Calculated properties

GaAlN2 (P3m1), neutral Al vacancy (site 1 of 3), 48-atom cell
functional: PBE+D4
remark: doubtful: the moment doesn't fit the electron count, so bands are partly filled on this k-mesh
net spin magnetic moment per cell: 2.788 μB
largest atomic spin magnetic moment: 0.437 μB

orthorhombic BaSi2 (Pnma), neutral Si vacancy (site 3 of 3), 24-atom cell
functional: PBE
net spin magnetic moment per cell: 2 μB
largest atomic spin magnetic moment: 0.101 μB

α-HFeO2, H_i^{×} defect, calculated in a cell of 32 atoms
functional: PBE
remark: doubtful: the moment doesn't fit the electron count, so bands are partly filled on this k-mesh
net spin magnetic moment per cell: 0.685 μB
largest atomic spin magnetic moment: 3.763 μB

AlYO3 (R-3c), N_O defect, 8.33% N doping
functional: PBE
net spin magnetic moment per cell: 1 μB
largest atomic spin magnetic moment: 0.523 μB

ZrHf3O8 (P-42m), V_Hf^{×} defect (site 1 of 2), calculated in a cell of 24 atoms
functional: PBEsol
net spin magnetic moment per cell: 4 μB
largest atomic spin magnetic moment: 0.550 μB

GaAl5P6 (P3m1), neutral Al-on-P antisite (site 5 of 6), 36-atom cell
functional: r²SCAN
remark: doubtful
net spin magnetic moment per cell: 0.250 μB
largest atomic spin magnetic moment: 0.023 μB

anatase HfO2, Sc_Hf defect, sublattice concentration 1/10
functional: revPBE
net spin magnetic moment per cell: 1 μB
largest atomic spin magnetic moment: 0.080 μB

NaKSe (F-43m), P_Se defect, sublattice concentration 1/8
functional: revPBE+D3(BJ)
net spin magnetic moment per cell: 1 μB
largest atomic spin magnetic moment: 0.317 μB

Ga3Al2P4As (Imm2), neutral Al-on-P antisite (next to 3 Al and 1 Ga), 30-atom cell
functional: LDA
remark: doubtful: the moment doesn't fit the electron count, so bands are partly filled on this k-mesh
net spin magnetic moment per cell: 0.772 μB
largest atomic spin magnetic moment: 0.071 μB

ZnCdSeTe (R3m), Ga_Zn defect, sublattice concentration 1/7
functional: r²SCAN
net spin magnetic moment per cell: 0.915 μB
largest atomic spin magnetic moment: 0.196 μB

Ga2In2Se3Te (P3m1), Mn_In defect (site 1 of 2), sublattice concentration 1/8
functional: PBE+D3(BJ)
remark: doubtful
net spin magnetic moment per cell: 4 μB

MgNa2SiO4 (Pc), V_Na^{×} defect (site 2 of 2), calculated in a cell of 32 atoms
functional: WC
net spin magnetic moment per cell: 1 μB
largest atomic spin magnetic moment: 0.144 μB

YAgCs2Cl6 (I4/mmm), S_Cl defect, sublattice concentration 1/18
functional: PBEsol
net spin magnetic moment per cell: 1 μB
largest atomic spin magnetic moment: 0.377 μB

RbTlO (P4/nmm), N substituting for O, 1 in 8
functional: PBE+D4
remark: doubtful
net spin magnetic moment per cell: 1 μB

low cristobalite (SiO2), Cu_i^{×} defect, calculated in a cell of 24 atoms
functional: PBE+D4
net spin magnetic moment per cell: 0.941 μB
largest atomic spin magnetic moment: 0.859 μB

LiH (Fm-3m), Ni substituting for Li, 12.5% Ni
functional: PBE
remark: doubtful: the moment doesn't fit the electron count, so bands are partly filled on this k-mesh
net spin magnetic moment per cell: 0.632 μB
largest atomic spin magnetic moment: 0.421 μB